Relaxed structures from a DFT study of the reaction Si-O + H2S → Si-SH + H-O of one molecule with one Si-O bond in amorphous Si2N2O

They can include metastable forms, forms that only their symmetry keeps from distorting, and reference structures, such as a clean host or a free molecule. Many lattices were held, and may come from another functional. Learned potentials proposed many of the starting structures, and made any amorphous part.

A cell of the film with the gas or its products, at a minimum along the reaction's path (2 H, 44 N, 22 O, 1 S and 44 Si atoms), relaxed in r2SCAN+rVV10:
113
Lattice="11.0211 -0.1372 0.0608 -0.1372 10.9211 0.0347 0.0607 0.0347 10.7902" pbc="T T T"
Si 4.565 6.197 0.086
N 10.312 7.394 0.291
Si 1.71 1.822 0.403
H 6.345 8.526 0.362
N 6.699 2.096 0.494
Si 2.299 8.026 0.477
Si 9.2 6.171 0.802
O 5.77 6.941 0.941
N 2.885 0.731 1.028
Si 5.668 3.447 0.956
N 9.713 4.464 0.992
N 3.045 6.528 1.003
Si 6.316 0.437 1.091
O 9.919 9.916 1.275
O 1.166 2.951 1.403
Si 10.657 8.498 1.527
N 1.358 8.771 1.638
Si -0.036 3.896 1.897
O 7.594 0.2 2.142
N 4.562 2.693 2.084
O 5.159 0.047 2.216
N 6.025 4.698 2.244
N 8.232 6.77 2.186
Si 3.934 1.13 2.341
O 0.85 5.21 2.304
Si 6.537 6.353 2.279
Si 2.352 5.833 2.47
O 0.688 0.713 2.884
N 10.516 7.875 3.087
N 10.182 2.843 3.206
Si 4.75 3.986 3.182
O 3.384 4.826 3.176
Si 1.195 8.371 3.303
O 6.014 7.151 3.63
Si 9.223 7.01 3.723
Si 7.555 0.096 3.754
N 2.042 6.958 3.755
Si 10.55 1.275 3.922
N 3.426 0.85 3.977
O 9.341 5.413 4.043
Si 1.754 0.452 4.141
O 7.66 3.303 4.071
Si 9.171 3.809 4.176
N 9.208 0.211 4.348
N 1.474 9.648 4.369
N 6.285 1.043 4.472
N 7.24 9.442 4.537
O 5.152 3.55 4.691
Si 5.982 8.304 4.806
Si 4.809 0.231 4.965
Si 6.504 2.669 4.998
N 4.617 9.387 5.011
N 0.728 1.456 5.153
N 9.146 7.886 5.326
Si 1.831 6.447 5.405
Si 8.729 9.613 5.36
O 9.679 3.522 5.674
O 2.624 5.091 5.807
N 0.173 6.296 5.968
Si 1.591 9.289 6.01
N 2.468 7.818 6.24
N 5.486 7.386 6.307
Si 4.094 8.369 6.322
Si 10.342 4.703 6.608
Si 10.328 7.556 6.579
O 2.328 10.623 6.552
N 4.865 0.665 6.667
Si 0.826 2.139 6.72
N 6.879 2.761 6.662
N 0.114 9.22 6.756
O 8.823 10.084 6.942
N 0.608 3.875 7.082
Si 2.311 4.139 7.111
N 2.493 2.404 7.209
N 8.793 5.138 7.375
Si 5.864 1.705 7.593
Si 3.563 10.73 7.614
Si 7.464 4.041 7.69
N 10.828 1.064 7.812
Si 10.257 10.27 7.76
Si 5.851 6.738 7.9
N 4.033 9.14 7.855
N 6.064 5.045 7.957
O 3.277 4.751 8.282
N 10.068 7.226 8.261
O 7.314 7.381 8.266
Si 8.616 6.436 8.545
O 6.865 0.927 8.614
N 4.822 2.641 8.588
Si 3.2 2.104 8.739
Si 4.785 4.311 8.849
N 3.211 0.427 9.052
Si 3.428 8.238 9.144
N 7.97 3.318 9.194
N 4.603 6.946 9.224
Si 10.523 1.782 9.369
N 10.392 9.63 9.367
O 10.515 3.392 9.538
Si -0.038 8.117 9.454
H 6.739 9.63 9.511
N 1.698 7.891 9.6
Si 7.612 1.782 9.799
O 2.477 2.777 10.019
N 9.11 1.002 10.068
N 8.543 5.75 10.091
Si 9.179 4.142 10.165
N 0.483 1.098 10.459
O 5.33 0.24 10.603
N 5.01 4.57 10.555
Si 3.64 10.765 10.626
N 3.607 9.069 10.667
S 7.332 9.458 10.705
Si 10.104 10.736 10.667

A cell of the film after the reaction (2 H, 44 N, 22 O, 1 S and 44 Si atoms), relaxed in r2SCAN+rVV10:
113
Lattice="11.0211 -0.1372 0.0608 -0.1372 10.9211 0.0347 0.0607 0.0347 10.7902" pbc="T T T"
Si 4.594 6.179 0.098
N 10.305 7.376 0.299
S 7.246 9.493 0.319
Si 1.703 1.804 0.415
N 6.684 2.031 0.462
Si 2.29 7.978 0.477
Si 9.206 6.139 0.811
O 5.793 6.907 0.933
N 2.899 0.718 1.028
Si 5.69 3.414 0.956
N 9.729 4.428 0.989
N 3.056 6.498 1.005
Si 6.476 0.34 1.13
O 9.948 9.916 1.289
O 1.18 2.929 1.423
Si 10.652 8.482 1.534
N 1.358 8.738 1.634
Si -0.029 3.872 1.909
O 5.2 0.021 2.127
N 4.586 2.669 2.087
N 6.048 4.671 2.247
N 8.256 6.711 2.205
O 7.693 0.409 2.266
Si 3.988 1.101 2.325
O 0.857 5.189 2.308
Si 6.552 6.344 2.269
Si 2.363 5.806 2.47
O 0.701 0.689 2.879
N 10.52 7.855 3.094
N 10.196 2.818 3.22
Si 4.768 3.97 3.177
O 3.395 4.798 3.173
Si 1.2 8.341 3.298
O 6.043 7.135 3.638
Si 9.234 6.975 3.729
Si 7.601 0.119 3.833
N 2.05 6.932 3.754
Si 10.576 1.252 3.934
N 3.461 0.805 3.952
Si 1.78 0.425 4.124
O 7.67 3.281 4.087
O 9.371 5.382 4.07
Si 9.183 3.78 4.191
N 9.252 0.196 4.423
N 1.487 9.623 4.357
N 6.285 1.027 4.51
N 7.264 9.44 4.556
O 5.157 3.539 4.696
Si 6.008 8.291 4.809
Si 4.817 0.205 4.976
Si 6.503 2.659 5.004
N 4.636 9.368 5.018
N 0.775 1.446 5.138
N 9.153 7.852 5.337
Si 1.842 6.425 5.404
Si 8.753 9.582 5.388
O 9.68 3.486 5.693
O 2.642 5.074 5.805
N 0.189 6.271 5.977
Si 1.595 9.263 5.996
N 2.481 7.798 6.235
N 5.505 7.376 6.319
Si 4.108 8.349 6.324
O 2.325 10.605 6.529
Si 10.349 4.679 6.611
Si 10.338 7.527 6.586
N 4.85 0.649 6.678
Si 0.846 2.118 6.707
N 6.884 2.739 6.674
N 0.123 9.194 6.752
O 8.829 10.045 6.974
N 0.621 3.852 7.073
Si 2.32 4.125 7.107
N 2.508 2.391 7.2
N 8.799 5.123 7.375
Si 5.838 1.713 7.576
Si 3.538 10.709 7.604
Si 7.471 4.03 7.696
N 10.865 1.034 7.805
Si 10.271 10.242 7.769
Si 5.864 6.727 7.913
N 4.019 9.124 7.859
N 6.067 5.027 7.96
O 3.276 4.733 8.288
N 10.077 7.2 8.266
O 7.322 7.364 8.297
N 4.81 2.627 8.594
Si 8.623 6.418 8.555
O 6.78 0.896 8.666
Si 3.184 2.097 8.738
Si 4.785 4.302 8.859
N 3.179 0.413 9.039
Si 3.418 8.199 9.138
N 7.984 3.292 9.185
N 4.605 6.923 9.226
Si 10.565 1.766 9.358
N 10.405 9.604 9.373
O 10.544 3.38 9.52
Si -0.039 8.09 9.463
H 5.733 0.353 9.647
N 1.695 7.842 9.599
Si 7.647 1.764 9.807
N 9.144 1.009 10.026
O 2.466 2.757 10.024
N 8.56 5.716 10.093
Si 9.206 4.115 10.158
H 6.406 9.186 10.179
O 5.277 0.212 10.525
N 0.489 1.067 10.467
N 5.019 4.542 10.56
Si 3.54 10.721 10.615
N 3.581 9.044 10.661
Si 10.079 10.71 10.661

A cell of the film with the gas or its products, at a minimum along the reaction's path (2 H, 44 N, 22 O, 1 S and 44 Si atoms), relaxed in r2SCAN+rVV10:
113
Lattice="11.0211 -0.1372 0.0608 -0.1372 10.9211 0.0347 0.0607 0.0347 10.7902" pbc="T T T"
Si 4.559 6.207 0.092
N 10.342 7.369 0.313
Si 1.713 1.785 0.395
N 6.625 2.116 0.536
Si 2.291 8.021 0.486
Si 9.2 6.167 0.807
N 2.948 0.738 1.012
Si 5.623 3.492 0.991
N 9.721 4.457 1.004
N 3.032 6.521 1.012
O 5.752 6.934 0.952
Si 6.257 0.548 1.229
O 9.919 9.897 1.308
O 1.171 2.915 1.401
Si 10.667 8.483 1.545
N 1.368 8.776 1.66
Si -0.023 3.875 1.898
O 7.557 0.101 2.112
N 4.51 2.747 2.125
N 8.236 6.766 2.194
O 5.117 0.143 2.326
N 6.031 4.706 2.268
O 0.876 5.173 2.327
Si 6.536 6.37 2.272
Si 3.872 1.196 2.397
Si 2.359 5.838 2.491
O 0.701 0.706 2.907
N 10.523 7.866 3.105
N 10.185 2.824 3.205
Si 4.763 4.022 3.232
O 3.415 4.882 3.236
Si 1.197 8.374 3.327
O 6.006 7.151 3.625
Si 9.226 6.999 3.728
Si 7.553 0.057 3.751
N 2.031 6.957 3.778
Si 10.545 1.261 3.93
N 3.396 0.88 4.031
O 9.35 5.402 4.045
O 7.673 3.288 4.079
Si 1.738 0.444 4.187
Si 9.183 3.8 4.177
N 9.203 0.184 4.329
N 1.474 9.644 4.406
N 6.303 1.032 4.477
N 7.23 9.421 4.55
O 5.179 3.549 4.727
Si 5.962 8.289 4.806
Si 4.811 0.229 4.969
Si 6.527 2.654 5.019
N 4.603 9.385 5.014
N 0.697 1.433 5.186
N 9.146 7.87 5.334
Si 1.819 6.432 5.424
Si 8.723 9.592 5.367
O 9.693 3.507 5.672
O 2.61 5.074 5.827
N 0.165 6.275 5.988
Si 1.581 9.282 6.049
N 5.446 7.35 6.279
N 2.45 7.806 6.263
Si 4.076 8.355 6.319
Si 10.342 4.677 6.628
Si 10.32 7.538 6.594
O 2.315 10.608 6.621
N 4.877 0.655 6.671
N 6.903 2.73 6.684
Si 0.811 2.116 6.753
N 0.096 9.208 6.778
O 8.809 10.082 6.944
N 0.606 3.849 7.106
Si 2.304 4.112 7.127
N 2.487 2.371 7.231
N 8.808 5.089 7.409
Si 5.867 1.693 7.609
Si 3.598 10.708 7.632
Si 7.465 4.013 7.72
N 10.805 1.048 7.843
Si 10.236 10.256 7.779
Si 5.838 6.703 7.865
N 4.047 9.115 7.856
N 6.055 5.014 7.957
O 7.325 7.31 8.123
O 3.265 4.732 8.296
N 10.062 7.209 8.275
Si 8.611 6.414 8.549
N 4.828 2.642 8.598
O 6.829 0.911 8.662
Si 3.219 2.084 8.752
Si 4.776 4.31 8.861
N 3.347 0.417 9.097
Si 3.428 8.219 9.144
N 7.942 3.298 9.241
N 4.601 6.922 9.212
H 7.262 9.592 9.23
Si 10.507 1.764 9.404
N 10.354 9.616 9.387
Si -0.048 8.105 9.468
O 10.506 3.375 9.553
N 1.693 7.897 9.604
Si 7.578 1.761 9.846
O 2.458 2.747 10.01
N 9.09 1.014 10.13
N 8.539 5.737 10.101
Si 9.173 4.129 10.182
S 7.572 9.049 10.417
N 0.473 1.057 10.476
N 4.988 4.575 10.567
O 5.512 -0.011 10.731
H 6.307 8.703 10.685
N 3.614 9.037 10.672
Si 3.75 10.723 10.665
Si 10.064 10.716 10.7

A cell of the film after the reaction (2 H, 44 N, 22 O, 1 S and 44 Si atoms), relaxed in r2SCAN+rVV10:
113
Lattice="11.0211 -0.1372 0.0608 -0.1372 10.9211 0.0347 0.0607 0.0347 10.7902" pbc="T T T"
Si 4.588 6.183 0.076
S 7.171 9.509 0.145
N 10.286 7.398 0.276
Si 1.722 1.805 0.404
N 6.724 2.029 0.458
Si 2.286 8.001 0.453
Si 9.197 6.15 0.787
Si 6.285 0.318 0.884
Si 5.7 3.406 0.929
O 5.777 6.909 0.927
N 2.878 0.699 1.031
N 9.719 4.441 0.974
N 3.046 6.514 0.981
O 9.886 9.942 1.267
O 1.17 2.933 1.4
Si 10.632 8.497 1.511
N 1.333 8.758 1.603
Si -0.034 3.88 1.883
H 8.439 10.799 1.946
O 5.258 0.051 2.148
N 4.581 2.67 2.052
O 7.715 0.246 2.225
N 6.055 4.666 2.226
N 8.247 6.731 2.181
Si 3.992 1.096 2.297
O 0.85 5.196 2.287
Si 6.545 6.341 2.251
Si 2.357 5.816 2.439
O 0.681 0.693 2.869
Si 4.761 3.97 3.14
O 3.394 4.81 3.138
N 10.5 7.882 3.074
N 10.184 2.822 3.195
Si 1.189 8.353 3.27
O 6.052 7.135 3.626
N 2.036 6.941 3.723
Si 9.226 6.981 3.707
Si 7.569 0.105 3.884
N 3.461 0.808 3.928
Si 10.581 1.274 3.932
O 9.364 5.39 4.042
Si 1.78 0.43 4.103
O 7.666 3.282 4.065
Si 9.177 3.789 4.17
N 1.48 9.629 4.33
N 9.241 0.197 4.386
N 6.275 1.045 4.468
N 7.257 9.436 4.574
O 5.142 3.543 4.663
Si 5.995 8.279 4.806
Si 4.802 0.208 4.965
Si 6.492 2.682 4.992
N 4.633 9.367 4.997
N 0.776 1.452 5.127
N 9.159 7.852 5.321
Si 1.841 6.429 5.375
Si 8.762 9.57 5.383
O 9.688 3.493 5.665
O 2.644 5.08 5.78
N 0.19 6.274 5.952
Si 1.604 9.27 5.969
N 2.479 7.801 6.204
N 5.496 7.373 6.305
Si 4.102 8.353 6.311
O 2.35 10.609 6.481
N 6.872 2.755 6.649
Si 10.353 4.683 6.593
Si 10.349 7.53 6.569
N 4.865 0.646 6.661
Si 0.859 2.128 6.698
N 0.132 9.202 6.73
O 8.846 10.057 6.954
N 0.628 3.861 7.056
Si 2.332 4.132 7.087
N 2.519 2.401 7.181
N 8.802 5.125 7.354
Si 5.87 1.685 7.585
Si 3.544 10.717 7.593
Si 7.473 4.028 7.68
Si 10.289 10.255 7.749
N 10.871 1.047 7.793
N 4.013 9.127 7.839
Si 5.86 6.726 7.902
N 6.074 5.03 7.95
N 10.077 7.207 8.244
O 3.291 4.736 8.265
O 7.323 7.37 8.265
Si 8.622 6.422 8.528
O 6.899 0.908 8.572
N 4.824 2.614 8.578
Si 3.195 2.089 8.722
Si 4.796 4.287 8.84
N 3.113 0.408 9.004
Si 3.427 8.213 9.128
N 7.991 3.298 9.173
N 4.606 6.931 9.21
Si 10.577 1.787 9.349
Si -0.033 8.09 9.44
N 10.417 9.607 9.35
O 10.555 3.399 9.512
N 1.693 7.843 9.578
Si 7.645 1.748 9.763
H 6.52 9.457 9.804
N 9.164 1.03 10.033
O 2.488 2.76 10.015
Si 9.2 4.122 10.139
N 8.56 5.727 10.07
N 0.508 1.072 10.447
O 5.212 0.315 10.472
N 5.023 4.545 10.542
N 3.574 9.062 10.64
Si 10.102 10.725 10.614
Si 3.561 10.75 10.574

A cell of the film with the gas or its products, at a minimum along the reaction's path (2 H, 44 N, 22 O, 1 S and 44 Si atoms), relaxed in r2SCAN+rVV10:
113
Lattice="10.8818 0.0427 0.0285 0.0427 10.5321 -0.1121 0.0285 -0.1121 10.9284" pbc="T T T"
Si 2.785 0.167 0.073
Si 0.662 2.43 0.327
N 9.182 5.353 0.271
Si 7.145 0.144 0.623
Si 8.847 3.622 0.585
Si 2.22 5.088 0.66
Si 5.157 6.152 0.784
N 6.81 6.533 1.326
N 4.66 7.73 1.333
N 3.841 5.144 1.367
O 7.286 1.437 1.538
Si 8.507 6.364 1.542
N 9.312 7.963 1.497
O 6.715 9.488 1.458
N 3.438 10.524 1.513
N 1.831 7.996 1.581
Si 3.378 8.761 1.797
N 0.851 2.481 1.945
O 1.219 5.466 1.893
Si 6.226 8.032 1.956
N 8.965 3.1 2.278
Si 1.379 6.843 2.744
O 10.925 9.813 2.945
Si 7.74 2.042 2.958
Si 10.55 2.938 3.012
Si 9.974 8.503 3.044
Si 3.727 5.323 3.115
O 8.731 5.826 3.104
Si 3.343 0.266 3.337
N 3.633 9.136 3.477
N 6.542 8.081 3.617
N 5.294 5.52 3.736
N 2.766 6.633 3.707
N 10.861 7.18 3.716
N 2.885 4.057 3.825
O 1.914 0.729 3.907
N 6.748 3.001 3.937
N 7.173 0.628 3.993
O 10.31 1.675 4.111
N 10.843 4.324 4.086
O 8.887 8.982 4.136
Si 0.388 0.324 4.195
N 4.325 1.373 4.202
Si 9.926 5.776 4.245
Si 7.358 9.493 4.246
Si 3.382 7.927 4.611
Si 6.074 4.337 4.692
Si 6.001 6.822 4.688
Si 5.964 1.67 4.775
Si 3.489 2.783 4.776
Si 1.465 4.306 4.878
N 4.99 3.27 5.632
N 6.848 5.587 5.616
N 4.753 7.499 5.587
N 2.036 2.906 5.692
N 0.384 10.265 5.731
O 6.802 9.362 5.752
O 1.216 5.522 6.005
N 9.483 5.908 6.008
N 2.613 8.477 6.009
O 9.044 1.178 6.426
O 8.025 3.53 6.521
N 6.286 1.392 6.65
Si 8.089 5.161 6.727
Si 1.233 9.089 6.684
Si 4.062 8.296 6.911
Si 10.485 0.779 7.038
Si 10.901 6.242 6.956
Si 6.323 10.203 7.022
Si 7.891 2.058 7.121
O 0.296 7.801 7.093
H 5.199 5.428 7.173
Si 1.929 2.66 7.33
Si 4.899 2.766 7.338
S 3.952 4.925 7.341
N 4.692 9.835 7.374
N 3.44 1.838 7.605
O 0.483 1.988 7.57
O 6.473 7.27 7.933
O 1.851 4.068 8.128
N 1.91 9.943 8.085
N 7.538 9.739 8.15
Si 3.423 0.245 8.275
O 3.921 7.492 8.346
N 10.195 -0.046 8.517
N 7.933 5.177 8.512
H 3.872 5.209 8.647
N 10.662 5.612 8.617
N 5.812 3.173 8.743
N 8.082 1.742 8.779
Si 7.371 8.259 8.924
Si 8.639 0.161 9.103
Si 5.302 7.204 9.128
Si 1.179 4.89 9.368
Si 0.708 10.133 9.36
Si 6.615 4.551 9.491
Si 9.181 5.865 9.521
N 8.719 7.537 9.687
O 3.81 0.543 9.828
Si 6.768 2.167 9.781
N 5.427 5.738 10.003
O 6.051 8.4 9.96
N 1.968 6.179 10.291
N 0.265 8.682 10.268
O 6.255 0.757 10.399
O 2.818 8.935 10.492
N 1.277 0.773 10.59
N 1.496 3.761 10.637
N 8.661 10.085 10.628
O 9.999 2.612 10.715
N 7.269 3.495 10.757
Si 1.641 7.808 10.806
Si 9.524 8.574 10.844

A cell of the film with the gas or its products, at a minimum along the reaction's path (2 H, 44 N, 22 O, 1 S and 44 Si atoms), relaxed in r2SCAN+rVV10:
113
Lattice="10.8818 0.0427 0.0285 0.0427 10.5321 -0.1121 0.0285 -0.1121 10.9284" pbc="T T T"
Si 1.533 7.942 -0.008
Si 2.789 0.282 0.082
Si 0.652 2.465 0.282
N 9.187 5.324 0.263
Si 7.109 0.145 0.615
Si 8.826 3.6 0.555
Si 2.239 5.098 0.673
Si 5.175 6.102 0.809
N 6.82 6.496 1.332
N 4.669 7.723 1.276
N 3.849 5.112 1.386
O 7.143 1.459 1.535
Si 8.513 6.335 1.541
N 9.331 7.934 1.497
O 6.71 9.504 1.479
N 3.454 0.15 1.605
Si 3.376 8.841 1.649
N 1.812 7.992 1.661
N 0.811 2.474 1.901
O 1.245 5.45 1.913
Si 6.237 8.021 1.907
N 8.914 3.057 2.257
Si 1.419 6.809 2.795
Si 7.678 2.039 2.945
O 0.085 9.725 2.921
Si 10.514 2.887 2.986
Si 10.024 8.453 3.047
Si 3.741 5.284 3.139
O 8.751 5.783 3.091
Si 3.371 0.317 3.313
N 3.694 9.191 3.339
N 6.661 8.009 3.541
N 5.319 5.422 3.739
N 2.832 6.632 3.709
N 10.882 7.122 3.735
N 7.22 0.537 3.936
O 1.928 0.731 3.879
N 2.89 4.019 3.857
O 10.306 1.617 4.074
N 6.702 2.914 4.07
N 10.817 4.251 4.071
Si 0.416 0.294 4.189
Si 9.934 5.724 4.243
O 8.965 8.938 4.163
Si 7.427 9.403 4.207
N 4.346 1.371 4.29
Si 3.463 8.011 4.482
Si 6.061 6.763 4.601
Si 6.02 1.467 4.735
Si 6.021 4.287 4.822
Si 3.516 2.795 4.874
Si 1.435 4.196 4.869
N 4.867 7.63 5.363
N 6.864 5.575 5.615
N 2.017 2.816 5.701
O 6.882 9.32 5.717
N 0.423 10.249 5.735
N 4.843 3.451 5.859
N 2.679 8.534 5.891
O 1.197 5.418 5.97
N 9.495 5.863 6.004
H 3.649 5.513 6.187
O 9.102 1.188 6.413
O 7.983 3.501 6.523
N 6.283 1.299 6.614
Si 1.29 9.036 6.635
Si 8.09 5.14 6.719
Si 4.092 8.044 6.797
Si 0.049 6.141 6.901
Si 10.535 0.763 7.046
O 0.364 7.737 7.036
Si 6.334 10.054 7.014
Si 7.919 2.02 7.098
Si 5.005 2.522 7.294
Si 2.016 2.595 7.349
S 3.694 6.028 7.421
N 4.724 9.606 7.397
N 3.506 1.681 7.551
O 0.558 1.939 7.627
O 6.431 7.285 7.98
N 7.589 9.689 8.123
N 1.928 9.825 8.098
Si 3.458 0.075 8.245
O 2.065 3.995 8.151
N 10.247 10.475 8.407
N 7.964 5.165 8.5
N 10.738 5.539 8.586
N 8.059 1.706 8.75
N 5.782 3.152 8.683
Si 7.468 8.212 8.909
Si 8.646 0.142 9.101
O 3.93 7.773 9.132
Si 1.305 4.88 9.304
Si 5.416 7.187 9.303
Si 0.724 10.133 9.347
Si 6.619 4.525 9.447
H 3.227 7.125 9.431
Si 9.247 5.817 9.506
N 8.834 7.504 9.642
Si 6.743 2.146 9.745
O 3.832 0.434 9.786
N 5.484 5.671 10.047
O 6.302 8.336 10.079
N 1.998 6.235 10.305
N 0.261 8.73 10.312
O 6.243 0.728 10.352
N 1.299 0.833 10.519
N 1.507 3.8 10.63
N 8.648 10.084 10.636
O 9.988 2.613 10.676
N 7.265 3.46 10.71
O 2.755 9.004 10.757
Si 9.52 8.571 10.854

A cell of the film after the reaction (2 H, 44 N, 22 O, 1 S and 44 Si atoms), relaxed in r2SCAN+rVV10:
113
Lattice="10.8818 0.0427 0.0285 0.0427 10.5321 -0.1121 0.0285 -0.1121 10.9284" pbc="T T T"
Si 1.536 7.888 -0.073
Si 2.764 0.205 0.068
Si 0.636 2.433 0.308
N 9.157 5.321 0.269
Si 7.117 0.153 0.612
Si 8.817 3.595 0.563
Si 2.216 5.071 0.669
Si 5.154 6.123 0.791
N 6.801 6.51 1.331
N 3.828 5.124 1.384
N 4.637 7.708 1.363
O 6.673 9.476 1.402
O 7.181 1.447 1.542
Si 8.493 6.34 1.543
N 9.309 7.94 1.497
N 3.388 0.012 1.61
N 1.812 7.996 1.605
Si 3.367 8.765 1.809
N 0.807 2.47 1.925
O 1.224 5.45 1.911
Si 6.224 8.02 1.92
N 8.918 3.077 2.271
Si 1.396 6.821 2.767
Si 7.697 2.039 2.949
O 0.077 9.741 2.913
Si 10.515 2.912 3.007
Si 10.006 8.472 3.033
Si 3.721 5.305 3.128
O 8.73 5.801 3.1
Si 3.319 0.309 3.328
N 3.582 9.185 3.471
N 6.615 8.052 3.563
N 5.295 5.468 3.741
N 2.799 6.645 3.701
N 10.868 7.145 3.722
N 7.193 0.555 3.94
O 1.892 0.783 3.877
N 2.874 4.045 3.851
N 6.695 2.931 4.02
O 10.276 1.635 4.087
N 10.819 4.285 4.088
O 8.948 8.962 4.146
Si 0.388 0.31 4.188
N 4.315 1.386 4.248
Si 9.919 5.748 4.245
Si 7.414 9.431 4.23
Si 6.026 6.803 4.625
Si 3.409 7.96 4.593
Si 5.987 1.51 4.723
Si 6.02 4.297 4.761
Si 3.488 2.811 4.853
Si 1.44 4.265 4.889
N 4.845 7.649 5.451
N 6.848 5.571 5.6
N 2.003 2.87 5.707
N 0.425 10.251 5.729
N 4.869 3.41 5.795
O 6.916 9.335 5.752
O 1.196 5.486 6.004
N 9.471 5.878 6.006
N 2.612 8.356 6.032
O 9.095 1.181 6.41
O 7.993 3.504 6.512
N 6.281 1.322 6.598
Si 8.075 5.142 6.725
H 5.229 5.559 6.706
Si 1.239 9.03 6.671
Si 4.067 8.076 6.922
Si 10.53 0.768 7.05
Si 10.888 6.208 6.955
Si 6.303 10.089 7.012
Si 7.915 2.024 7.092
O 0.267 7.771 7.089
Si 5.004 2.541 7.275
N 4.666 9.735 7.298
Si 1.979 2.666 7.354
S 4.105 5.739 7.407
N 3.476 1.772 7.567
O 0.545 1.951 7.63
O 6.445 7.245 7.861
O 1.967 4.071 8.142
N 1.893 9.888 8.082
Si 3.419 0.167 8.21
N 7.467 9.679 8.207
N 10.216 10.459 8.394
N 7.918 5.149 8.506
N 10.668 5.568 8.613
N 8.05 1.683 8.74
N 5.787 3.131 8.673
O 3.804 7.838 8.707
Si 5.217 6.925 8.994
Si 7.276 8.176 8.958
Si 8.607 0.104 9.089
Si 1.22 4.875 9.346
H 3.497 8.504 9.439
Si 0.686 10.113 9.351
Si 6.592 4.493 9.472
Si 9.172 5.837 9.517
Si 6.74 2.126 9.736
N 8.693 7.51 9.684
O 3.797 0.441 9.779
O 5.972 8.155 9.951
N 5.427 5.604 10.061
N 1.943 6.18 10.313
N 0.231 8.678 10.281
O 6.22 0.732 10.375
O 2.755 8.934 10.527
N 1.264 0.775 10.565
N 1.485 3.755 10.636
N 8.644 10.086 10.637
O 9.974 2.591 10.697
N 7.258 3.434 10.715
Si 9.482 8.557 10.84

A cell of the film with the gas or its products, at a minimum along the reaction's path (2 H, 44 N, 22 O, 1 S and 44 Si atoms), relaxed in r2SCAN+rVV10:
113
Lattice="10.8818 0.0427 0.0285 0.0427 10.5321 -0.1121 0.0285 -0.1121 10.9284" pbc="T T T"
Si 1.66 7.847 -0.071
Si 9.543 8.618 -0.033
Si 2.832 0.099 0.124
N 9.23 5.285 0.322
Si 0.711 2.357 0.381
Si 8.896 3.554 0.636
Si 7.195 0.074 0.678
Si 2.274 5.017 0.711
Si 5.211 6.086 0.827
N 3.894 5.076 1.414
N 6.86 6.464 1.381
N 4.709 7.66 1.385
N 9.364 7.893 1.549
O 6.765 9.414 1.505
O 7.316 1.37 1.594
Si 8.555 6.296 1.593
N 1.881 7.925 1.632
N 3.486 10.461 1.564
Si 3.428 8.695 1.841
O 1.273 5.394 1.946
N 0.895 2.403 2
Si 6.273 7.961 2.01
N 9.009 3.026 2.331
Si 1.431 6.771 2.796
Si 7.782 1.973 3.011
O 0.092 9.7 2.965
Si 10.593 2.862 3.065
Si 10.026 8.431 3.094
Si 3.78 5.254 3.162
O 8.782 5.756 3.152
Si 3.392 0.198 3.388
N 3.688 9.069 3.521
N 6.589 8.011 3.671
N 5.341 5.446 3.792
N 2.818 6.563 3.759
N 10.912 7.108 3.768
N 2.935 3.986 3.872
N 7.225 0.551 4.041
O 1.964 0.657 3.964
N 6.791 2.926 4.002
N 10.887 4.252 4.138
Si 0.437 0.25 4.246
O 10.36 1.602 4.167
O 8.939 8.907 4.189
N 4.375 1.304 4.261
Si 9.973 5.707 4.296
Si 7.41 9.417 4.298
Si 6.054 6.746 4.743
Si 3.438 7.862 4.655
Si 6.017 1.585 4.822
Si 3.542 2.718 4.834
Si 6.122 4.269 4.756
Si 1.51 4.224 4.916
N 6.922 5.519 5.646
N 4.801 7.425 5.638
N 2.089 2.842 5.745
N 5.02 3.224 5.699
O 6.857 9.296 5.806
N 0.427 10.184 5.778
O 1.296 5.452 6.059
N 9.546 5.831 6.061
N 2.667 8.413 6.053
O 9.09 1.102 6.476
O 8.079 3.462 6.573
N 6.335 1.327 6.698
H 3.265 5.211 6.724
Si 1.287 9.018 6.732
Si 8.136 5.096 6.777
Si 0.075 6.125 6.984
Si 4.116 8.237 6.957
Si 10.531 0.698 7.086
O 0.361 7.723 7.145
Si 6.375 10.134 7.075
Si 7.947 1.992 7.175
Si 1.978 2.595 7.384
Si 4.967 2.666 7.383
N 4.741 9.777 7.415
S 4.288 4.911 7.547
O 0.54 1.897 7.611
N 3.491 1.773 7.659
O 6.536 7.205 7.962
N 1.96 9.871 8.134
O 1.845 3.993 8.175
N 7.581 9.673 8.211
Si 3.47 0.177 8.326
O 3.957 7.451 8.398
N 10.285 10.406 8.454
N 7.983 5.107 8.562
H 3.624 5.125 8.681
N 10.704 5.554 8.674
N 8.139 1.671 8.831
N 5.87 3.087 8.793
Si 7.408 8.189 8.977
Si 5.353 7.101 9.138
Si 8.689 0.089 9.157
Si 1.208 4.81 9.426
Si 0.757 10.06 9.408
Si 6.669 4.476 9.537
Si 9.223 5.803 9.573
N 8.76 7.473 9.742
Si 6.825 2.092 9.836
O 3.858 0.471 9.879
O 6.08 8.305 9.995
N 5.49 5.66 10.054
N 2.014 6.104 10.34
N 0.314 8.61 10.319
O 6.307 0.682 10.449
N 1.325 0.702 10.639
O 2.866 8.865 10.552
N 1.547 3.687 10.695
N 8.715 10.021 10.686
O 10.049 2.544 10.769
N 7.322 3.422 10.808
